With r2SCAN, we obtain for a (10-17) slab of Y₂Al₃Si (R-3m) a surface energy per unit area of 1.2 J m-2.
Calculations on a (1 1 0) slab of Ga₇AlP₈ (F-43m) with r2SCAN yield a surface energy per unit area of 0.9 J m-2.